{"compound": "monoclinic ZrO2", "space_group": "P2_1/c, No. 14", "system": "C_{i}, spin magnetic moments of 1 and 0 μB in charge states +3 and +2, respectively, metastable in charge state +3", "method": "DD-r2SCAN", "remark": "one charge is never the lowest (negative U); such barriers missed their lab check, and real ones can be far lower", "classical electron capture barrier at charge +3 from the configuration coordinate diagram [eV]": 1.38, "E_b (Marcus), electron capture, q = +3 [eV]": 1.64}
{"compound": "HfZrO4", "space_group": "Pc", "system": "Si on Hf's site next to a vacancy of O, on the O site with 2 Hf + 2 Zr neighbours at a mean 2.19 Å, net spin 1 μB at charge +1 and 0 μB at charge 0, in a metastable form at charge 0", "method": "HISS", "remark": "one charge is never the lowest (negative U); such barriers missed their lab check, and real ones can be far lower", "classical electron capture barrier at charge +1 from the configuration coordinate diagram [eV]": 0.15, "E_b (Marcus), electron capture, q = +1 [eV]": 0.12}